Within one-shot HSE06 on r2SCAN+rVV10 orbitals and geometries, a slab model of the monoclinic ZrO2 (-111) surface (P21/c, free-standing, 6 cation layers) (1 Zr replaced by Be in the middle of the film, with 1 O vacancy, per 44 Å² cell, no adsorbates) (remark: not checked against measurements) is found to have a Be incorporation energy per Be (wurtzite BeO in, monoclinic ZrO2 out) of 2.955 eV per Be. Zr-site Mg adjacent to O-site C (Mg_Zr–C_O) in m-O2Zr (charge 0, spin 1, on the O site with 3 Zr at a mean 2.09 Å, about C1 symmetry, nucleus: Zr with 6 O at 2.11 to 2.20 Å and 1 C at 2.36 Å, 2.36 Å from the atom with the most spin) was studied in hybrid DFT (HSE06), where its f-orbital spin population in the atom's PAW sphere equals 0.002 electrons. Within rev-vdW-DF2//r2SCAN+rVV10, the reaction Ga* + 3 F* + 2 NH3(g) → Ga vacancy + GaF3(NH3)2(g) at a top Ga atom (originally bonded to 5 F) on amorphous-phase GaF3 (1.39 nm^2 surface supercell) (remark: not checked against measurements; one site of one small amorphous model) is found to have an overall reaction energy per removed atom of 0.03 eV. Within ωB97M-V//ωB97X-D3(BJ), the gas-phase dissociation Te(OH)(OtBu)⁺ → Te(OH) + OtBu⁺ (rearranged) (remark: not checked against measurements) is found to have a dissociation energy (T = 0 K) of 0.43 eV. Within DFT (r2SCAN), a N self-interstitial adjacent to Ga-site Al (N_i–Al_Ga) in wurtzite GaN [P6_3mc] (charge +2, C1 symmetry, atom: the defect's Al, with 4 N as neighbours) is found to have a largest wavenumber from the one-atom partial Hessian (rest of the lattice frozen) of 524 cm-1, a middle principal Einstein frequency of the atom with the rest of the lattice held fixed of 497 cm-1 and a lowest principal Einstein frequency of the atom with the rest of the lattice held fixed of 377 cm-1. Within PBEsol with a finer k-mesh on r2SCAN+rVV10 geometries, a shorted capacitor of polar (Pca21) Hf0.5Zr0.5O2 (001) between O-ended IrO2(100) electrodes (8 cation planes thick, ordered alloy, rutile IrO2 strained to fit the film, abrupt single-domain model, polarization counted from cubic fluorite, with 1 O added for each outermost cation at its top interface, polarized toward the top interface) (remark: the same calculation in HSE06 missed its lab check; carriers spilled into the film in r2SCAN+rVV10, so barriers and fields reflect a pinned band edge, not the interface) is found to have an electron barrier Φe at the interface with negative bound polarization charge of 3.19 eV, an n-type Schottky barrier with polarisation pointing towards the interface of 4.50 eV, a hole Schottky barrier height with polarization pointing away from the interface of 0.90 eV and a Schottky barrier for holes ΦBp (P toward the contact) of -0.41 eV. An O atom (neighbours Ga at 1.85 Å (which has 4 O), In at 2.06 Å (4 O), In at 2.10 Å (4 O); 2.82 Å from the defect) at an O vacancy with one H 3.7 Å away (charge -1; as H on metal; the missing O was bonded to 1 In and 2 Zn; the metals nearest to the vacant site are In at 1.7 Å, Zn at 1.8 Å, Zn at 1.9 Å, Zn at 2.5 Å and Zn at 3.2 Å) in low-density a-InGaZnO4 (ρ = 5.24 g/cm³) was studied in r2SCAN ΔSCF (remark: not checked against measurements; a learned potential made the glass; metals trap two of the electrons, and in HSE06 such forms are almost never as stable as charge +1; without the cell's charged background, about 0.2 eV higher per unit of positive charge), where its O 1s chemical shift in binding energy, referenced to the average of all O sites in the defect-free film equals 0.29 eV. The band of the Si-O stretch of OH bonded to Si (mixed with the motion of the slab's own bonds; bend of OH bonded to Si; 2 modes per cell) at the reacting site before the step O-SiMe3* + InMe3 → O-InMe2* + SiMe4 (earlier: SiMe3(NMe2) binds at O-H and loses NMe2 as HNMe2) on hydroxylated α-cristobalite SiO2(101) (single silanols, 4.9 OH/nm²) (supercell cross-section 1.6 nm²) was studied in DFT (PBEsol) (remark: not checked against measurements; rough, from few k-points), where its infrared intensity per cell, sum of the two in-plane polarizations equals 170 km/mol.